First-principles data

| Compound | Space group | Case | Functional | Remark | Result |
|---|---|---|---|---|---|
| RuAl (CsCl prototype), Σ3 (111)[1$\bar{1}$0] symmetric tilt GB, C interstitial | - | 1 solute atom per 0.62 nm² | DFT (PBEsol) | not checked against measurements; the fracture surfaces are metastable | Rice-Wang change in work of separation per solute atom, solute at its most stable site on either fracture surface (negative if embrittling) -1.91 eV |
| AlN (0001) face with adsorbed fluorine (F/top-layer Al atomic ratio = 0.75) | - | surface Al atom (bonded to 3 N and F; 1.8 Å below the adsorbate-free surface's top heavy atom; one of 2 alike) beside intact adsorbed PH3, surface coverage 1.00 nm⁻² | r²SCAN+rVV10 | the slab has an unscreened polarization field; a bond of the surface opens | Al-N bond length (min) 1.87 Å; maximum Al–N bond length 1.92 Å; Al–F bond length 1.93 Å |
| MgO | Fm-3m | Re on Mg's site, charge -1 | DFT (PBEsol) | - | Re-O bond length (6 nearest O atoms) 2.24 Å; Re–O bond-stretching force constant (6 nearest O neighbours) 8.3 eV/Å² |
| Ni(111) (clean surface) | - | ordered monolayer of the phosphonic acid C18H39O3P (R-PO(OH)2 → RPO3* + H2, R = octadecyl), packing density 3.21 molecules/nm², 1 per supercell | optB88-vdW on rev-vdW-DF2 geometries | not checked against measurements; uncertain by about 0.2 μB | Δμ$_{spin}$ of the ferromagnetic slab (coated − uncoated) 0.4 μB per molecule |
| cubic gallium(III) arsenide | - | Zn atom occupying a Ga lattice site next to a N atom occupying an As lattice site, minimum-energy configuration at every charge state | DD-r²SCAN | - | lowest eigenvalue of the elastic dipole tensor in charge state -1, with the Fermi level at the VBM (positive for lattice expansion) -14.5 eV; middle of the three eigenvalues of the elastic dipole P, charge state q = -1, Fermi level pinned at the VBM, P > 0 for expansion -14.5 eV; highest elastic dipole principal value for the defect with charge -1, Fermi level at the top of the valence band (expansion positive) -13.0 eV |
| dimerized Si$_{0.5}$Ge$_{0.5}$(100)-(2×1) with all dimer atoms singly capped by fluorine | - | etch step (*Ge)(*Si)(*SiF)GeF + HF(g) → (*Ge)(*SiF)GeF2 + *SiH (HF breaking the Ge-Si back bond), reactive Ge (initial bond lengths to F, Si, Si, Ge of 1.75, 2.40, 2.47, 2.44 Å), scission of the 2.40 Å bond, 1.22 nm² supercell | HSE06-D3(BJ)//r²SCAN+rVV10 with a ωB97M-V cluster correction | r2SCAN+rVV10 missed its lab check on barriers; one random arrangement of the alloy | E(TS) − E(adsorbed reactants) 2.06 eV; E$_{TS}$ (relative to separated reactants) 1.55 eV; activation energy of the reverse reaction 1.50 eV |
| Al3Sc | Pm-3m | L12 structure, in tension along [210], other stresses relaxed | DFT (r2SCAN) | - | deformation energy ΔE at 1% strain in tension 1.0 meV atom⁻¹; deformation energy ΔE at 2.5% strain in tension 6.1 meV atom⁻¹; deformation energy ΔE at 5% strain in tension 22.3 meV atom⁻¹; deformation energy ΔE at 7.5% strain in tension 44.7 meV atom⁻¹; deformation energy ΔE at 10% strain in tension 70.1 meV atom⁻¹; deformation energy ΔE at 12.5% strain in tension 98.2 meV atom⁻¹ |
| monoclinic zirconium oxide | P2$_1$/c, #14 | Y atom occupying a Zr lattice site next to an Y atom occupying a Zr lattice site, charge -1, spin 1/2, about C1 symmetry, nucleus: Zr with 7 O at 2.06 to 2.24 Å, 2.12 Å from the atom with the most spin | DD-PBE0 on HSE06 geometries | this charge is never the stable one; the isotropic part lacks core polarization | b(⁹¹Zr) (axial hf coupling, A∥ = a + 2b) 0.56 MHz |
| bare cubic TaN(100), distorted | - | reaction MoO2Cl* → MoO2* + Cl* (further dissociation; following MoO2Cl2 → MoO2Cl* + Cl*; the grafted Mo is bonded to one N and one Ta of the surface), 1.54 nm² cell | r²SCAN+rVV10 | its electronic state is in doubt; other bonds change too; the ideal slab's distortion is peculiar to this cell; the saddle covers only a later part of the step; the saddle may be that of another motion; the starting surface has a lower form | zero-point vibrational correction to E$_a$, from the start of the path 0.00 eV |
| sub-surface interstitial phosphorus below tetragonal MoSi$_2$(110) with Mo/Si termination | - | most stable subsurface site at depths of 2.15 to 4.3 Å, 1.9 P per nm² | rev-vdW-DF2 | metastable, as a structure with a displaced host atom lies over 1 eV lower | P height above the topmost atoms of the clean surface -3.34 Å; nearest-neighbor P–Si distance 2.13 Å; nearest-neighbor P–Mo distance 2.19 Å; q$_{Bader}$(P) -1.29 e |
| gaseous Al(vinyl)Cl | - | name: chloro(vinyl)aluminium | binary-encounter-Bethe (BEB) theory on G0W0 levels//ωB97X-D3(BJ) | not checked against measurements | total ionization cross section at an incident electron energy of 10 eV 0.279 Å²; total ionization cross section at an incident electron energy of 12 eV 0.814 Å²; total ionization cross section at an incident electron energy of 15 eV 2.57 Å²; total ionization cross section at an incident electron energy of 20 eV 5.50 Å²; total ionization cross section at an incident electron energy of 30 eV 9.25 Å²; total ionization cross section at an incident electron energy of 50 eV 11.8 Å² |
| zinc-blende gallium(III) phosphide | - | missing Ga atom next to a Si atom occupying a Ga lattice site, charge 0, spin 1, about Cs symmetry, nucleus: Si with 4 P at 2.23 to 2.30 Å, part of the defect, 4.55 Å from the atom with the most spin | DD-PBE0 on HSE06 geometries | the isotropic part lacks core polarization | isotropic HFCC of ²⁹Si 3.26 MHz; ²⁹Si anisotropic HFCC A$_{aniso}$ (A∥ = A$_{iso}$ + 2A_aniso) 0.17 MHz |